Computed values

Q: What does DFT-PBEsol give for Fe₃Co₂Cu₇ in P4̄m2?
A: The volume per atom is 11 Å³ per atom.

Task: estimate the EAM (force field) result for CuAl3 in Pm-3m.
Answer: Hill-averaged shear modulus G_H 39.93 GPa, E_Hill 106.2 GPa, elastic stiffness c11 142.4 GPa, elastic stiffness c12 84.47 GPa, elastic stiffness c44 49.51 GPa and ν_H 0.330

Q: What does rev-vdW-DF2 give for GaB₂N₃ in Cmcm?
A: The CBM effective mass is 0.53 m_0.

Task: estimate the SevenNet-l3i5 (machine-learned potential) result for CdHgZnTe₃ in Imm2.
Answer: volume per atom 34 Å³ per atom

Task: estimate the rev-vdW-DF2 result for ordered Sn₀.₅Ge₀.₅O in P4/nmm (under biaxial strain of -0.8% in the (001) plane).
Answer: CBM effective mass 0.29 m_0

In experiments on unstrained CdS (greenockite, P63mc), the band gap is 2.4 eV.
Q: What does HSE06@PBE give for CdS in F-43m (on the lattice of CdSe)?
A: The calculated minimum direct energy gap is 1.557 eV.

Task: estimate the hybrid DFT (HSE06) result for YAgOS in I4̄m2.
Answer: calculated band gap 0.9 eV

Task: estimate the MACE-MPA-0 (machine-learned potential) result for RbGaTe₂ in P6₃/mmc.
Answer: elastic stiffness c44 15.27 GPa, ν_H 0.285, speed of sound (longitudinal, polycrystalline) 2.965 km s⁻¹, isotropic aggregate V_S 1.626 km s⁻¹ and Debye temperature from elastic constants 168.6 K